Computed values

LDA predicts that CdI2-type hafnium(IV) selenide has a formation energy of -1.35 eV per atom. revTPSS predicts that Mo2TaGeSi5 (No. 8) (remark: doubtful: it includes the strain energy of another functional's geometry) has a formation energy of -0.55 eV per atom. PBEsol predicts that Al2NiPt (No. 4) (biaxial ε∥ = -0.8%, (010) plane) has a longest distance from Pt to its first shell of neighbours of 2.971 Å and a strain normal to the (010) plane of 0.664 %. r2SCAN gives AlSc3N4 (No. 139) (biaxial ε∥ = -0.5%, (001) plane) an energy relative to the unstrained cell of 0.860 meV/atom and a mean in-plane stress, positive in tension of -2.268 GPa. LDA predicts that MnCdSe2 (No. 8) (biaxial ε∥ = -0.8%, (010) plane) has a mean electron effective mass of 0.15 electron masses. PBEsol gives cubic Laves phase Cu2Mg (P = 10 GPa) a density of states within about 0.2 eV of the Fermi level of 0.407 states/eV per atom and a melting point of 1391 K. Experiment gives Cu2Mg (Fd-3m) at ambient pressure a melting point of 800 °C (cooling curves). PBE gives GeSi9 (Imm2) (remark: doubtful: it includes the strain energy of another functional's geometry) a formation energy of 0.01 eV per atom. LAK gives Sn2Ge3Si7 (No. 8) (remark: doubtful: it includes the strain energy of another functional's geometry) a formation energy of 0.17 eV per atom.